formula & case & functional & remark & shortest Si–Si bond length [Å] & d_max(Si–Si) [Å] & bond distance r(Si–Si) to the adsorbate [Å] \\
\hline
bare Si(100) in the p(2×2) buckled-dimer reconstruction & surface Si atom (bonded to 3 Si, and to Si of the adsorbate; 0.3 Å below the adsorbate-free surface's top heavy atom; one of 2 alike) beside reacted Si2H6 (split into 2 × SiH3 (on Si)), coverage 0.85 per nm² & r2SCAN+rVV10 & other products may be lower & 2.37 & 2.41 & 2.34 \\